r2SCAN+rVV10 gives GaSiTe4 in I-4, #82 a states at Fermi level with spin-orbit coupling of 0.82 per eV per atom. r2SCAN+U+rVV10 predicts that CsHgCo2Br8 in R-3, #148 has a states at Fermi level with spin-orbit coupling of 0.95 per eV per atom. r²SCAN predicts that Na4PbCe3S8 in R-3m has a states at Fermi level with spin-orbit coupling of 0.93 per eV per atom. r²SCAN gives SrCuAuSn2 in I-4m2, #119 a states at Fermi level with spin-orbit coupling of 0.32 per eV per atom. r²SCAN predicts that MgHfZr6 in P4/mmm, #123 has a states at Fermi level with spin-orbit coupling of 1.24 per eV per atom and a cohesive energy with spin-orbit coupling of 5.11 eV/atom. r²SCAN predicts that TiNiPdAu in I-4m2, #119 has a states at Fermi level with spin-orbit coupling of 0.38 per eV per atom. r²SCAN predicts that La2Ir3PdSn4 in P-4m2 has a states at Fermi level with spin-orbit coupling of 0.67 per eV per atom. r²SCAN predicts that Mg2TaPd8 in C2/m has a states at Fermi level with spin-orbit coupling of 0.51 per eV per atom. r²SCAN predicts that Ba2CuAu3Ge4 in P-4m2, #115 has a states at Fermi level with spin-orbit coupling of 0.41 per eV per atom. r²SCAN predicts that NaTl3Tc2O8 in C2/m, #12 has a states at Fermi level with spin-orbit coupling of 0.14 per eV per atom. r²SCAN gives SrMgPdSn2 in P4/nmm a states at Fermi level with spin-orbit coupling of 0.40 per eV per atom. r²SCAN predicts that MnNiIr2 in I4/mmm, #139 has a states at Fermi level with spin-orbit coupling of 0.85 per eV per atom and a cohesive energy with spin-orbit coupling of 5.35 eV/atom. r²SCAN predicts that Hf3IrCu2 in P-3m1 has a states at Fermi level with spin-orbit coupling of 0.73 per eV per atom and a cohesive energy with spin-orbit coupling of 5.86 eV/atom. r²SCAN predicts that YHf2Co3 in P4/mmm, #123 has a states at Fermi level with spin-orbit coupling of 0.34 per eV per atom and a cohesive energy with spin-orbit coupling of 5.33 eV/atom. r²SCAN predicts that MnPdSb4 in P2/m has a states at Fermi level with spin-orbit coupling of 0.35 per eV per atom. r²SCAN predicts that SrAg2Au3 in Cmcm has a states at Fermi level with spin-orbit coupling of 0.34 per eV per atom. r²SCAN predicts that Sc3PtCu2In3 in P-62m, #189 has a states at Fermi level with spin-orbit coupling of 0.51 per eV per atom. r²SCAN predicts that ZrTaNb4 in C2/m, #12 has a states at Fermi level with spin-orbit coupling of 1.57 per eV per atom and a cohesive energy with spin-orbit coupling of 6.37 eV/atom. r²SCAN gives Ca2AuAl3 in P63/mmc a states at Fermi level with spin-orbit coupling of 0.29 per eV per atom. r²SCAN gives CoIr5Ga6 in Cmmm, #65 a states at Fermi level with spin-orbit coupling of 0.25 per eV per atom. r²SCAN gives K2BiCu3F12 in R-3m, #166 a states at Fermi level with spin-orbit coupling of 0.05 per eV per atom. r²SCAN predicts that Ag5Au6In in Immm, #71 has a states at Fermi level with spin-orbit coupling of 0.29 per eV per atom. r²SCAN gives Ti3FeIr2GaAl2 in Amm2, #38 a states at Fermi level with spin-orbit coupling of 0.30 per eV per atom. r2SCAN+rVV10 gives TlBa3I2 in Immm, #71 a states at Fermi level with spin-orbit coupling of 0.63 per eV per atom. r²SCAN predicts that WCrAl in P3m1, #156 has a states at Fermi level with spin-orbit coupling of 0.08 per eV per atom and a cohesive energy with spin-orbit coupling of 4.90 eV/atom. r²SCAN predicts that Y3RuPt2 in P4/mmm, #123 has a states at Fermi level with spin-orbit coupling of 0.40 per eV per atom and a cohesive energy with spin-orbit coupling of 5.73 eV/atom. r²SCAN predicts that La2IrPtIn4 in Amm2, #38 has a states at Fermi level with spin-orbit coupling of 0.60 per eV per atom. r²SCAN gives Sr3Au2Al4 in C2/m, #12 a states at Fermi level with spin-orbit coupling of 0.50 per eV per atom. r²SCAN gives AgAuIn2 in Amm2 a states at Fermi level with spin-orbit coupling of 0.30 per eV per atom. r²SCAN gives Y3PtIn3Ge2 in P-62m a states at Fermi level with spin-orbit coupling of 0.45 per eV per atom. r²SCAN predicts that Ti3TaFe8 in R3m, #160 has a states at Fermi level with spin-orbit coupling of 0.62 per eV per atom and a cohesive energy with spin-orbit coupling of 5.04 eV/atom. r²SCAN gives ScHf2ZrN4 in P2/m, #10 a states at Fermi level with spin-orbit coupling of 0.27 per eV per atom and a cohesive energy with spin-orbit coupling of 7.11 eV/atom.